Simulation summary

Calculations on Au9InSn2 [P-6m2] with DFT-PBEsol yield an atomic volume of 20.5 Å3/atom.